Sc4P3S in Cmmm / DFT-r2SCAN (remark: without LO-TO splitting) / top zone-centre optical mode 350 1/cm
SrTiIrGa in F-43m / SevenNet-l3i5 (machine-learned potential) / longitudinal acoustic velocity (polycrystalline average) 4.176 km/s / polycrystalline shear wave velocity 1.852 km/s / θ_D from elastic constants 238.4 K
InScCu4 in F-43m / optB88-vdW / DOS near E_F (about ±0.2 eV) 0.124 states/eV per atom
BaIrBr6 in R-3m / DFT-HSE06 / atomic volume 31.2 A^3/atom